Relaxed structures from a DFT study of a W vacancy near the interface of amorphous HfO2 on monolayer WSe2

They can include metastable forms and reference structures, such as a clean host or a free molecule. Learned potentials proposed many of the starting structures, and made any amorphous part.

A periodic cell (H8Hf50O104Se32W15, charge +2, net moment 2 μB), relaxed in r2SCAN+rVV10:
209
Lattice="13.1978 0 0 0 11.4296 0 0 0 20.1295" pbc="T T T"
Se 12.045 0.634 1.527
Se 7.012 3.431 1.548
Se 10.433 3.499 1.469
Se 5.35 6.284 1.527
Se 8.707 6.328 1.51
Se 10.383 9.178 1.536
Se 2.046 0.63 1.589
Se 0.44 3.475 1.593
Se 3.66 3.48 1.574
Se 12.032 6.337 1.579
Se 2.082 6.362 1.59
Se 0.467 9.202 1.583
Se 7.057 9.211 1.643
Se 3.743 9.255 1.624
Se 5.327 0.662 1.677
Se 8.569 0.531 1.966
W 11.955 2.506 3.247
W 8.832 2.723 3.183
W 3.708 5.377 3.243
W 7.047 5.373 3.184
W 10.348 5.365 3.202
W 5.394 8.156 3.191
W 8.761 8.181 3.206
W 12.01 8.248 3.243
W 10.558 11.043 3.236
W 2.073 2.509 3.28
W 5.278 2.603 3.26
W 0.447 5.39 3.254
W 2.099 8.261 3.268
W 0.439 11.101 3.284
W 3.642 11.166 3.298
Se 8.552 0.547 4.436
Se 7.067 3.463 4.85
Se 7.041 9.181 4.773
Se 5.37 0.685 4.884
Se 0.411 3.488 4.92
Se 5.396 6.293 4.859
Se 8.694 6.303 4.872
Se 11.984 6.335 4.909
Se 2.075 6.353 4.92
Se 3.799 9.205 4.904
Se 10.35 9.17 4.925
Se 2.04 0.635 5
Se 12.004 0.639 4.986
Se 3.674 3.509 4.96
Se 10.373 3.508 4.952
Se 0.452 9.184 4.95
H 5.724 6.781 7.094
O 5.465 3.463 7.258
H 2.669 5.431 7.423
H 8.482 6.967 7.381
H 0.34 0.288 7.591
O 3.462 5.944 7.632
O 0.082 10.785 7.688
O 0.913 2.078 7.761
O 10.972 2.517 7.819
O 6.031 6.376 7.914
O 3.176 9.298 7.912
O 8.375 7.709 7.989
Hf 5.953 1.741 8.111
O 4.014 0.985 8.226
O 7.972 1.349 8.415
O 13.119 5.049 8.409
O 1.049 7.73 8.481
Hf 12.677 3.179 8.636
Hf 4.969 4.715 8.743
Hf 3.032 7.58 8.934
O 11.885 8.637 8.861
O 10.657 6.378 8.989
O 6.014 11.177 8.965
Hf 2.382 1.869 9.059
O 3.189 3.748 9.219
Hf 0.521 9.642 9.206
Hf 4.081 10.461 9.233
Hf 9.978 8.248 9.318
Hf 9.903 2.024 9.36
O 5.086 8.553 9.425
Hf 12.733 6.693 9.495
Hf 6.822 7.502 9.509
O 8.771 3.771 9.599
O 2.063 11.323 9.639
O 5.792 2.898 9.719
O 9.868 11.232 9.737
O 8.102 9.203 9.852
Hf 7.809 11.234 9.886
O 0.839 2.944 10.242
O 6.437 5.479 10.173
O 3.988 6.086 10.184
O 11.707 1.39 10.305
O 11.333 3.71 10.327
O 2.351 8.995 10.386
Hf 9.929 5.204 10.591
O 1.489 6.237 10.603
O 8.803 7.035 10.742
O 13.084 10.709 10.931
Hf 7.293 3.357 11.026
Hf 2.279 4.449 10.985
O 8.376 1.481 11.064
O 3.042 1.784 11.116
O 13.129 8.168 11.061
O 10.48 9.004 11.205
O 11.604 6.153 11.334
O 4.235 10.743 11.351
Hf 11.157 11.135 11.394
O 6.405 7.825 11.622
O 7.063 10.511 11.69
Hf 1.774 11.272 11.736
Hf 12.61 2.718 11.838
Hf 5.172 6.084 11.867
Hf 1.733 7.836 11.991
O 8.855 4.359 12.111
Hf 8.441 8.761 12.095
O 6.307 1.939 12.302
Hf 4.42 1.281 12.442
O 0.857 4.259 12.419
O 3.724 4.67 12.352
O 3.791 7.823 12.421
O 6.317 4.481 12.521
Hf 11.711 7.715 12.606
Hf 5.252 9.375 12.572
O 0.759 1.343 12.697
O 11.263 1.282 12.77
O 9.365 10.693 12.887
O 1.443 9.647 12.986
Hf 7.648 0.538 13.139
O 2.966 0.236 13.391
O 11.788 3.759 13.395
O 0.467 7.188 13.486
O 9.77 8.099 13.52
O 11.916 9.643 13.511
O 5.597 11.31 13.599
O 7.127 8.963 13.726
O 8.551 2.276 13.8
Hf 7.844 4.258 13.923
O 3.736 2.533 13.969
O 5.186 6.332 14.029
O 7.996 6.26 14.086
O 11.474 6.265 14.135
Hf 0.064 5.127 14.182
Hf 10.524 2.43 14.273
Hf 4.278 4.417 14.431
Hf 1.92 1.649 14.469
O 2.627 5.618 14.585
O 4.727 9.029 14.6
Hf 0.442 9.63 14.786
Hf 10.277 10.037 14.789
O 0.712 3.222 14.895
O 6.237 3.915 15.081
O 9.599 4.282 15.149
Hf 6.607 7.54 15.065
O 7.671 11.359 15.119
Hf 9.773 6.51 15.161
Hf 3.407 7.335 15.235
O 10.187 0.664 15.309
O 1.298 11.335 15.401
Hf 5.607 10.743 15.544
O 1.849 8.561 15.736
O 12.034 10.364 15.888
O 10.217 8.347 15.956
O 11.496 2.597 16.116
O 13.076 5.234 16.234
O 7.931 6.884 16.424
O 5.123 7.108 16.365
O 2.32 2.105 16.49
O 4.215 4.043 16.542
O 6.617 9.339 16.587
O 6.052 1.135 16.65
O 4.002 11.063 16.823
Hf 8.332 0.743 16.934
O 8.128 2.832 16.89
Hf 0.205 3.25 16.929
Hf 11.415 0.539 17.116
Hf 6.189 3.381 17.055
O 10.147 5.831 17.13
O 2.869 6.646 17.062
O 9.683 10.56 17.128
O 12.697 7.957 17.161
Hf 10.07 3.704 17.273
Hf 1.951 0.163 17.406
O 0.096 1.185 17.584
Hf 1.551 7.998 17.849
Hf 10.807 8.811 17.86
O 9.98 1.645 18
O 6.447 5.132 18.023
Hf 3.202 3.134 18.084
Hf 12.313 6.087 18.091
O 11.85 4.044 18.237
Hf 4.693 6.476 18.182
Hf 8.164 6.417 18.288
O 1.381 9.959 18.32
Hf 5.071 0.506 18.419
O 1.399 3.758 18.41
O 7.334 0.016 18.536
Hf 7.023 9.399 18.537
O 8.811 8.369 18.621
O 5.212 2.587 18.666
O 11.793 10.476 18.662
O 3.103 1.135 18.803
H 12.758 10.342 18.791
O 6.405 7.468 18.905
O 8.962 4.535 18.955
O 0.8 6.585 19.003
O 3.55 8.051 18.96
O 3.583 5 19.15
O 11.092 7.284 19.11
H 2.655 5.317 19.208
H 4.04 8.887 19.164
O 5.243 10.111 19.211
H 8.331 3.94 19.381

A periodic cell (H8Hf50O104Se32W15, charge -1, net moment 1 μB), relaxed in r2SCAN+rVV10:
209
Lattice="13.1978 0 0 0 11.4296 0 0 0 20.1295" pbc="T T T"
Se 5.357 6.342 1.507
Se 8.718 6.391 1.48
Se 7.075 9.272 1.515
Se 2.038 0.725 1.611
Se 5.324 0.741 1.591
Se 11.98 0.762 1.601
Se 7.114 3.399 1.608
Se 3.68 3.541 1.584
Se 10.405 3.51 1.552
Se 0.423 3.576 1.598
Se 2.066 6.457 1.577
Se 12.007 6.463 1.552
Se 0.433 9.32 1.57
Se 3.715 9.344 1.603
Se 10.299 9.429 1.636
Se 7.962 0.266 3.142
W 7.074 5.431 3.15
W 5.393 8.273 3.14
W 0.423 5.501 3.237
W 3.701 5.457 3.21
W 10.363 5.47 3.188
W 8.68 8.251 3.185
W 2.083 8.363 3.244
W 11.99 8.369 3.227
W 2.06 2.621 3.279
W 5.309 2.645 3.26
W 8.908 2.61 3.316
W 11.99 2.627 3.304
W 0.431 11.199 3.287
W 3.691 11.243 3.27
W 10.453 11.36 3.367
Se 7.085 3.546 4.832
Se 5.408 6.39 4.794
Se 8.687 6.373 4.838
Se 7.039 9.222 4.778
Se 5.391 0.793 4.937
Se 0.441 3.627 4.945
Se 3.689 3.609 4.92
Se 2.076 6.452 4.882
Se 11.97 6.47 4.889
Se 0.432 9.274 4.927
Se 3.803 9.282 4.87
Se 10.289 9.292 4.881
Se 2.08 0.72 4.964
Se 12.081 0.735 5.033
Se 10.389 3.68 4.973
Se 8.911 0.853 5.224
H 5.861 6.652 7.038
H 2.869 5.719 7.103
O 5.444 3.444 7.245
H 8.469 7.067 7.295
H 0.387 0.333 7.551
O 3.546 6.075 7.695
O 0.129 10.837 7.713
O 0.938 2.047 7.762
O 10.942 2.499 7.795
O 6.148 6.299 7.896
Hf 5.939 1.695 8.002
O 8.396 7.727 7.999
O 2.82 9.364 8.182
O 4.013 0.946 8.276
O 7.952 1.337 8.417
O 13.074 4.991 8.511
O 1.039 7.641 8.534
Hf 12.67 3.104 8.612
Hf 5.004 4.688 8.719
O 11.935 8.621 8.906
O 6.016 11.124 8.926
O 10.674 6.372 9.028
Hf 2.394 1.872 9.082
O 3.177 3.777 9.13
Hf 2.991 7.5 9.102
Hf 0.654 9.622 9.108
Hf 9.897 2.015 9.334
Hf 10.01 8.239 9.309
O 5.011 8.512 9.338
Hf 4.067 10.463 9.281
Hf 6.831 7.473 9.48
O 8.752 3.743 9.589
Hf 12.735 6.66 9.554
O 5.817 2.872 9.663
O 9.851 11.219 9.686
O 2.094 11.377 9.799
O 8.112 9.193 9.865
Hf 7.781 11.224 9.871
O 11.801 1.322 10.159
O 0.848 2.907 10.22
O 6.491 5.466 10.188
O 4.078 6.038 10.21
O 11.268 3.607 10.329
Hf 9.907 5.165 10.598
O 1.631 6.215 10.592
O 2.26 9.008 10.61
O 8.798 7.019 10.729
O 13.049 10.548 10.915
Hf 7.273 3.305 11.002
Hf 2.363 4.344 10.985
O 8.355 1.447 11.06
O 3.181 2.091 11.116
O 13.123 7.997 11.184
O 10.496 8.979 11.216
Hf 11.165 11.116 11.273
O 11.569 6.042 11.393
O 4.272 10.744 11.354
O 6.39 7.833 11.593
O 7.042 10.493 11.691
Hf 12.638 2.634 11.774
Hf 1.692 10.961 11.836
Hf 5.229 6.055 11.895
O 8.838 4.318 12.113
Hf 1.727 7.711 12.129
Hf 8.449 8.751 12.071
O 6.276 1.889 12.307
Hf 4.372 1.264 12.431
O 0.878 4.2 12.371
O 3.756 4.665 12.375
O 6.319 4.423 12.515
O 3.821 7.79 12.477
O 0.731 1.206 12.64
O 11.207 1.27 12.609
Hf 5.28 9.366 12.614
Hf 11.702 7.632 12.652
O 9.348 10.64 12.883
Hf 7.621 0.497 13.158
O 1.368 9.454 13.155
O 11.768 3.693 13.31
O 2.93 0.139 13.359
O 9.743 8.04 13.515
O 0.435 7.051 13.583
O 5.583 11.275 13.646
O 7.17 8.94 13.72
O 11.939 9.465 13.717
O 8.566 2.223 13.794
Hf 7.83 4.195 13.927
O 3.661 2.455 13.984
Hf 0.021 5.014 14.11
O 7.966 6.199 14.104
O 11.425 6.169 14.145
O 5.233 6.283 14.064
Hf 10.539 2.371 14.211
Hf 4.256 4.336 14.418
Hf 1.838 1.497 14.461
O 2.662 5.582 14.564
O 4.828 8.98 14.633
O 0.637 3.075 14.815
Hf 10.253 9.954 14.774
O 10.478 0.552 15.111
O 6.214 3.82 15.063
O 9.582 4.235 15.142
Hf 6.629 7.533 15.089
Hf 0.346 9.316 15.11
O 7.657 0.003 15.155
Hf 9.739 6.456 15.165
Hf 3.505 7.277 15.234
O 1.166 11.222 15.438
Hf 5.597 10.73 15.617
O 2.166 8.654 15.765
O 10.17 8.285 15.98
O 11.452 2.587 16.09
O 13.128 5.127 16.119
O 11.928 10.149 16.156
O 7.932 6.851 16.446
O 5.184 7.101 16.408
O 2.251 2.06 16.464
O 4.186 3.98 16.519
O 6.019 1.115 16.738
O 13.086 7.848 16.66
O 6.64 9.384 16.673
O 3.972 11.067 16.843
O 8.081 2.84 16.899
Hf 0.195 3.183 16.887
Hf 11.379 0.55 17.049
O 2.939 6.542 17.04
O 9.551 10.628 17.003
Hf 8.211 0.754 17.052
Hf 6.145 3.359 17.068
O 10.16 5.809 17.108
Hf 10.058 3.705 17.257
Hf 1.914 0.11 17.395
O 0.041 1.156 17.577
Hf 12.383 6.131 17.829
Hf 1.693 7.967 17.808
Hf 10.632 8.958 17.846
O 9.933 1.633 17.945
O 6.429 5.107 18.023
Hf 3.156 3.106 18.072
O 11.87 4.098 18.139
Hf 4.701 6.424 18.21
Hf 8.12 6.401 18.322
O 1.349 9.909 18.276
O 1.361 3.748 18.359
Hf 5.009 0.513 18.524
O 8.806 8.377 18.627
O 7.275 0.031 18.66
O 5.155 2.602 18.672
Hf 6.971 9.4 18.695
O 11.556 10.613 18.744
O 3.041 1.128 18.792
O 11.331 7.474 18.845
O 8.965 4.546 18.934
O 0.789 6.58 18.856
O 6.41 7.442 18.891
O 3.586 8.019 18.939
H 12.473 10.483 19.035
O 3.553 4.956 19.13
H 2.636 5.285 19.223
H 4.067 8.861 19.171
O 5.15 10.069 19.184
H 8.427 3.97 19.495

A periodic cell (H8Hf50O104Se32W15, charge -4), relaxed in r2SCAN+rVV10:
209
Lattice="13.1978 0 0 0 11.4296 0 0 0 20.1295" pbc="T T T"
Se 8.734 6.424 1.441
Se 7.067 3.542 1.522
Se 10.472 3.617 1.508
Se 5.346 6.396 1.51
Se 12.062 6.503 1.545
Se 7.046 9.319 1.49
Se 5.464 0.707 1.623
Se 8.816 0.788 1.576
Se 12.139 0.779 1.572
Se 3.754 3.527 1.605
Se 0.515 3.625 1.582
Se 2.112 6.48 1.605
Se 0.471 9.342 1.592
Se 3.704 9.379 1.617
Se 10.33 9.395 1.599
Se 2.152 0.734 1.653
W 7.085 5.481 3.13
W 5.368 8.327 3.144
W 8.645 8.278 3.142
W 8.804 2.723 3.172
W 12.071 2.678 3.237
W 0.458 5.529 3.245
W 3.747 5.457 3.224
W 10.415 5.521 3.16
W 12.008 8.39 3.229
W 10.44 11.38 3.223
W 2.116 2.646 3.292
W 5.433 2.675 3.254
W 2.11 8.387 3.273
W 0.506 11.229 3.296
W 3.778 11.22 3.313
Se 7.061 9.348 4.66
Se 8.801 0.845 4.84
Se 7.141 3.623 4.821
Se 5.439 6.442 4.798
Se 8.723 6.421 4.81
Se 10.263 9.371 4.812
Se 12.068 0.796 4.937
Se 0.464 3.645 4.936
Se 3.768 3.595 4.919
Se 10.405 3.665 4.863
Se 2.111 6.458 4.891
Se 11.985 6.493 4.89
Se 0.441 9.307 4.937
Se 3.815 9.292 4.92
Se 2.148 0.742 4.977
Se 5.534 0.79 5.048
H 3.051 5.908 6.904
H 5.94 6.561 7.003
O 5.456 3.457 7.244
H 8.451 7.152 7.234
H 0.362 0.328 7.487
O 3.544 6.084 7.724
O 0.113 10.852 7.739
Hf 5.92 1.646 7.836
O 0.932 2.053 7.763
O 10.918 2.561 7.772
O 6.176 6.268 7.905
O 8.379 7.756 7.991
O 2.791 9.367 8.207
O 4.004 0.946 8.291
O 7.926 1.336 8.399
O 13.061 4.995 8.549
O 1.019 7.645 8.545
Hf 12.653 3.104 8.586
Hf 5.012 4.661 8.722
O 11.916 8.634 8.914
O 5.999 11.103 8.888
O 10.656 6.384 9.028
Hf 2.384 1.874 9.074
O 3.17 3.773 9.138
Hf 2.976 7.487 9.098
Hf 0.648 9.629 9.103
Hf 9.845 2.023 9.256
Hf 9.988 8.252 9.3
O 4.995 8.506 9.339
Hf 4.059 10.465 9.281
Hf 6.817 7.473 9.468
O 5.818 2.864 9.636
O 8.728 3.746 9.577
Hf 12.713 6.671 9.559
O 9.813 11.224 9.646
O 2.083 11.386 9.817
O 8.089 9.202 9.873
Hf 7.741 11.238 9.85
O 11.784 1.33 10.081
O 0.836 2.906 10.209
O 6.481 5.472 10.21
O 4.063 6.037 10.215
O 11.252 3.616 10.326
Hf 9.886 5.162 10.588
O 1.62 6.223 10.6
O 2.233 9.024 10.629
O 8.784 7.03 10.721
O 13.015 10.558 10.908
O 8.32 1.447 11.046
Hf 7.229 3.292 10.978
Hf 2.355 4.346 10.977
O 3.164 2.105 11.126
O 13.102 8.003 11.192
O 10.474 9.005 11.214
Hf 11.133 11.148 11.211
O 11.54 6.05 11.394
O 4.283 10.743 11.351
O 6.377 7.839 11.596
Hf 12.617 2.645 11.736
O 7.022 10.5 11.695
Hf 1.647 10.952 11.841
Hf 5.22 6.061 11.897
O 8.812 4.333 12.103
Hf 1.718 7.716 12.134
Hf 8.432 8.766 12.068
O 6.25 1.887 12.317
Hf 4.351 1.249 12.424
O 0.859 4.19 12.356
O 3.74 4.671 12.372
O 11.158 1.301 12.525
O 6.287 4.413 12.522
O 3.807 7.795 12.489
O 0.692 1.202 12.635
Hf 5.274 9.368 12.637
Hf 11.691 7.635 12.66
O 9.318 10.643 12.907
Hf 7.589 0.498 13.168
O 1.336 9.447 13.165
O 2.898 0.135 13.346
O 11.744 3.694 13.283
O 9.73 8.047 13.513
O 0.426 7.004 13.551
O 7.163 8.943 13.726
O 5.55 11.266 13.666
O 8.567 2.219 13.784
O 11.946 9.418 13.786
Hf 7.824 4.203 13.917
O 3.648 2.447 13.979
Hf 13.192 5.003 14.092
O 7.949 6.205 14.124
O 11.405 6.167 14.143
O 5.236 6.29 14.068
Hf 10.537 2.361 14.182
Hf 4.269 4.325 14.404
Hf 1.818 1.498 14.46
O 2.672 5.561 14.564
O 4.827 8.974 14.652
O 0.605 3.061 14.794
Hf 10.233 9.944 14.786
O 10.657 0.519 15.005
O 6.217 3.807 15.063
O 9.565 4.233 15.129
Hf 6.628 7.562 15.138
O 7.606 0.07 15.162
Hf 9.725 6.46 15.178
Hf 3.513 7.255 15.233
Hf 0.34 9.312 15.161
O 1.144 11.23 15.443
O 2.183 8.638 15.734
Hf 5.568 10.735 15.668
O 10.155 8.278 16.001
O 11.426 2.597 16.066
O 13.115 5.117 16.093
O 11.926 10.103 16.258
O 2.233 2.072 16.449
O 5.18 7.079 16.422
O 4.182 3.971 16.505
O 7.93 6.835 16.474
O 13.131 7.791 16.607
O 6.619 9.386 16.689
O 5.995 1.119 16.804
O 9.516 10.649 16.827
O 8.06 2.836 16.889
Hf 0.179 3.182 16.876
O 3.94 11.086 16.85
Hf 11.381 0.56 17.006
O 2.938 6.517 17.034
Hf 8.175 0.75 17.082
Hf 6.131 3.359 17.079
O 10.185 5.797 17.085
Hf 10.038 3.705 17.241
Hf 1.912 0.116 17.404
O 0.021 1.171 17.564
Hf 12.37 6.131 17.801
Hf 1.695 7.936 17.8
O 9.913 1.625 17.891
Hf 10.573 9.004 17.878
O 6.414 5.106 18.029
Hf 3.14 3.12 18.07
O 11.86 4.088 18.113
Hf 4.686 6.411 18.236
O 1.387 9.879 18.201
O 1.343 3.767 18.329
Hf 8.089 6.408 18.369
Hf 4.996 0.547 18.63
O 8.767 8.404 18.612
O 7.267 0.01 18.687
O 5.13 2.641 18.684
O 11.339 10.718 18.742
O 3.019 1.154 18.793
O 0.767 6.565 18.84
O 11.333 7.509 18.783
Hf 6.923 9.403 18.82
O 8.957 4.55 18.903
O 6.386 7.434 18.886
O 3.566 8.002 18.933
O 3.529 4.949 19.13
H 4.019 8.85 19.195
O 5.085 10.067 19.162
H 2.623 5.283 19.284
H 8.505 3.993 19.557
H 11.624 10.977 19.629

A periodic cell (H8Hf50O104Se32W15, charge -4), relaxed in r2SCAN+rVV10:
209
Lattice="13.1978 0 0 0 11.4296 0 0 0 20.1295" pbc="T T T"
Se 8.644 6.362 1.341
Se 12.108 0.759 1.542
Se 6.985 3.439 1.5
Se 10.376 3.507 1.505
Se 12.017 6.483 1.537
Se 6.93 9.223 1.504
Se 5.358 0.726 1.644
Se 0.451 3.619 1.602
Se 3.671 3.558 1.613
Se 5.306 6.441 1.588
Se 2.067 6.488 1.636
Se 0.414 9.338 1.631
Se 3.65 9.386 1.649
Se 8.671 0.568 1.72
Se 2.087 0.739 1.676
Se 10.203 9.287 1.777
W 7.038 5.368 3.091
W 10.364 5.464 3.097
W 8.698 2.637 3.175
W 12.008 2.629 3.245
W 5.298 8.41 3.247
W 2.06 2.657 3.311
W 5.321 2.685 3.268
W 0.395 5.527 3.259
W 3.693 5.463 3.257
W 11.993 8.322 3.272
W 2.065 8.399 3.309
W 0.439 11.245 3.327
W 3.7 11.217 3.345
W 10.582 11.334 3.287
W 8.252 10 3.356
Se 8.65 6.6 4.493
Se 8.667 0.67 4.801
Se 7.078 3.578 4.829
Se 10.31 3.624 4.831
Se 5.448 6.432 4.792
Se 0.39 3.642 4.941
Se 11.889 6.43 4.895
Se 2.053 6.456 4.92
Se 10.264 9.352 4.877
Se 2.086 0.758 5.001
Se 5.434 0.818 5.004
Se 12.061 0.826 5.031
Se 3.692 3.612 4.959
Se 0.391 9.302 4.971
Se 3.707 9.323 4.992
Se 6.847 9.274 5.173
H 3.072 5.864 6.918
H 5.995 6.532 7.004
H 8.46 7.184 7.184
O 5.462 3.433 7.253
H 0.396 0.311 7.508
O 3.581 6.061 7.722
O 0.967 2.033 7.766
O 10.941 2.535 7.774
O 0.144 10.837 7.762
Hf 5.949 1.638 7.877
O 6.213 6.239 7.911
O 8.41 7.735 7.984
O 2.824 9.352 8.212
O 4.034 0.925 8.299
O 7.958 1.316 8.403
O 13.091 4.97 8.542
O 1.059 7.62 8.541
Hf 12.683 3.08 8.581
Hf 5.041 4.647 8.731
O 11.951 8.606 8.906
O 6.029 11.097 8.912
O 10.685 6.359 9.023
Hf 2.415 1.856 9.081
O 3.204 3.757 9.148
Hf 3.015 7.468 9.094
Hf 0.685 9.601 9.11
Hf 9.883 2.004 9.272
Hf 10.02 8.227 9.284
O 5.035 8.491 9.331
Hf 4.092 10.443 9.297
Hf 12.744 6.647 9.548
Hf 6.853 7.451 9.467
O 5.853 2.841 9.642
O 8.756 3.724 9.587
O 9.848 11.212 9.648
O 2.122 11.368 9.827
O 8.122 9.182 9.872
Hf 7.778 11.216 9.86
O 11.826 1.307 10.081
O 0.867 2.89 10.207
O 6.515 5.441 10.225
O 4.111 6.037 10.219
O 11.275 3.587 10.325
Hf 9.916 5.143 10.588
O 1.662 6.199 10.598
O 2.282 9 10.629
O 8.815 7.009 10.712
O 13.055 10.532 10.91
Hf 7.263 3.281 10.994
Hf 2.389 4.325 10.986
O 8.35 1.427 11.052
O 3.199 2.093 11.132
O 13.151 7.985 11.175
O 10.509 8.987 11.2
Hf 11.174 11.12 11.207
O 11.583 6.03 11.374
O 4.317 10.716 11.368
O 6.413 7.818 11.598
Hf 12.653 2.616 11.734
O 7.057 10.47 11.708
Hf 1.688 10.927 11.847
Hf 5.259 6.046 11.912
O 8.828 4.335 12.109
Hf 1.764 7.689 12.131
Hf 8.466 8.736 12.07
O 6.28 1.862 12.316
Hf 4.38 1.231 12.43
O 0.895 4.164 12.358
O 3.766 4.673 12.383
O 11.195 1.266 12.525
O 6.302 4.385 12.545
O 3.848 7.78 12.512
O 0.731 1.178 12.627
Hf 11.739 7.616 12.639
Hf 5.319 9.338 12.662
O 9.345 10.616 12.912
Hf 7.62 0.478 13.169
O 1.37 9.42 13.161
O 11.772 3.671 13.267
O 2.932 0.117 13.354
O 0.47 6.976 13.534
O 9.779 8.008 13.485
O 7.205 8.887 13.749
O 5.582 11.25 13.67
O 8.589 2.196 13.769
O 11.977 9.398 13.771
Hf 7.846 4.178 13.938
O 3.684 2.436 13.986
Hf 0.029 4.979 14.086
O 11.455 6.142 14.109
O 5.285 6.289 14.093
Hf 10.565 2.343 14.171
O 7.974 6.179 14.168
Hf 4.307 4.318 14.417
Hf 1.849 1.484 14.458
O 2.725 5.562 14.578
O 4.87 8.973 14.679
O 0.62 3.025 14.772
Hf 10.268 9.928 14.776
O 10.651 0.505 15.014
O 6.246 3.822 15.104
O 9.593 4.185 15.088
O 7.615 0.067 15.172
Hf 9.786 6.446 15.152
Hf 3.561 7.26 15.243
Hf 6.703 7.518 15.209
Hf 0.37 9.296 15.154
O 1.159 11.225 15.44
O 2.221 8.645 15.727
Hf 5.59 10.743 15.662
O 11.473 2.57 16.045
O 10.089 8.282 15.99
O 0.018 5.084 16.088
O 11.931 10.072 16.239
O 2.238 2.076 16.454
O 4.206 3.965 16.523
O 5.218 7.066 16.457
O 7.989 6.725 16.584
O 13.169 7.77 16.578
O 6.65 9.378 16.699
O 6.01 1.141 16.807
O 9.521 10.649 16.845
O 3.958 11.106 16.834
O 8.082 2.858 16.889
Hf 0.21 3.151 16.869
O 10.471 5.733 16.885
Hf 11.393 0.528 17.012
O 2.958 6.529 17.042
Hf 8.196 0.774 17.08
Hf 6.158 3.385 17.126
Hf 10.093 3.714 17.189
Hf 1.915 0.115 17.402
O 0.034 1.138 17.577
Hf 12.417 6.088 17.774
Hf 1.7 7.946 17.798
O 9.94 1.624 17.872
Hf 10.523 8.969 17.883
Hf 3.149 3.127 18.08
O 11.907 4.04 18.118
O 6.369 5.118 18.14
O 1.378 9.886 18.201
O 1.352 3.758 18.339
Hf 4.655 6.432 18.274
Hf 4.991 0.564 18.611
Hf 7.997 6.408 18.551
O 7.274 0.029 18.686
O 5.135 2.644 18.709
O 11.306 7.451 18.721
O 8.727 8.411 18.661
O 11.319 10.668 18.749
O 3.022 1.155 18.792
O 9.054 4.6 18.807
Hf 6.909 9.439 18.756
O 0.791 6.592 18.856
O 6.319 7.487 18.974
O 3.546 8.029 18.956
O 5.073 10.086 19.144
O 3.511 4.96 19.15
H 4.009 8.876 19.202
H 2.598 5.284 19.297
H 11.755 10.834 19.595
H 9.216 4.312 19.722
